At the DFT-HSE06 level, monoclinic Ag$_{4}$Au$_{5}$Zn (P2/m) (-0.5% uniaxial strain along [100]) shows an electronic density of states near the Fermi level (within about 0.2 eV) of 0.235 states/eV per atom, an elastic strain energy of 0.142 meV atom⁻¹ and a uniaxial tensile stress (negative in compression) of 0.412 GPa.
According to DFT-HSE06, tetragonal CaAg$_{6}$Ge$_{2}$ (P4/mmm) (on the lattice of CaAg6Sn2) has an electronic density of states near the Fermi level (within about 0.2 eV) of 0.242 states/eV per atom, an arithmetic mean of the Voigt and Reuss shear moduli of 17.54 GPa, a Young's modulus (Voigt–Reuss–Hill average) of 45.75 GPa, a stiffness matrix element C11 of 73.14 GPa, a stiffness matrix element C12 of 8.97 GPa and a stiffness matrix element C13 of 30.91 GPa.